First-principles data

Crystal & Space group & Case & Method & Remark & Isotropic ³⁵Cl hyperfine coupling a [MHz] & Axial ³⁵Cl hyperfine coupling b (A∥ = a + 2b) [MHz] \\
\hline
4H-SiC & P63mc & Cl on C's site next to Ti on Si's site, 4H polytype, charge +1, spin 1, on the quasi-cubic site of C and the quasi-cubic site of Si, about Cs symmetry, nucleus: Cl with 3 Si at 2.24 to 2.57 Å and 1 Ti at 2.41 Å, part of the defect, 2.41 Å from the atom with the most spin & r2SCAN on HSE06 geometries & the ground state is unsure; the isotropic part lacks core polarization; in a test radical the isotropic part was over 25% off the all-electron value & 37.1 & 0.66 \\